orthorhombic perovskite lanthanum scandate (100) surface by r2SCAN → IP 5.81 eV
CaTi5O11 (100) surface (P2_1/c, #14) by r2SCAN → IP 7.06 eV
C6O3N6 (P63/m), (10-11) surface by r2SCAN+rVV10 → IP 7.59 eV
KLaMo2O8 (110) surface (C2/m, #12) by r2SCAN+rVV10 → IP 6.32 eV
In3PS3 (110) surface (Pmn2_1, #31) by r2SCAN+rVV10 → IP 6.33 eV
KNa3Al4Te6 (10-1) surface (C2/m, #12) by r2SCAN+rVV10 → IP 4.50 eV
Ho2MgTiO6 (111) surface (P2_1/c, #14) by r2SCAN (remark: 4f levels left out) → IP 6.64 eV
GaSiTe (R-3m), (0001) surface by r2SCAN → IP 5.26 eV
Cs2LiVO4 (Cmc21), (010) surface by r2SCAN → IP 4.20 eV
magnesium niobate (110) surface (P2_1/c, #14) by r2SCAN → IP 7.80 eV
NiGeO3 (0001) surface (R-3, #148) by r2SCAN+U → IP 5.76 eV
NaTbSi2O6 (010) surface (P-1, #2) by r2SCAN (remark: 4f levels left out) → IP 6.38 eV
rutile hafnium dioxide (110) surface (P4_2/mnm, #136) by r2SCAN → IP 7.48 eV
LiAgTiF6 (10-10) surface (P-31c, #163) by r2SCAN → IP 6.38 eV
ZrMoO4 (112) surface (I4_1/amd, #141) by r2SCAN → IP 5.44 eV
RbCuO (110) surface (I4/mmm, #139) by r2SCAN+rVV10 → IP 2.51 eV
spinel CdCr2O4 (Fd-3m), (311) surface by r2SCAN → IP 4.22 eV
Ba3GaN3 (0001) surface (P6_3/m, #176) by r2SCAN → IP 2.84 eV
Cs2AgNbSe4 (001) surface (Fddd, #70) by r2SCAN+rVV10 → IP 4.61 eV
Sc2TiO5 (110) surface (Cmcm, #63) by r2SCAN → IP 6.44 eV
La2MgO4 (Cmce), (100) surface by r2SCAN → IP 5.50 eV
La3AgSnSe7 (10-10) surface (P6_3, #173) by r2SCAN+rVV10 → IP 5.57 eV
ordered Mg0.2Hg0.8Te (100) surface (Cmc2_1, #36) by r2SCAN+rVV10 → IP 5.40 eV
Mg3SbN (100) surface (Pm-3m, #221) by r2SCAN → IP 4.82 eV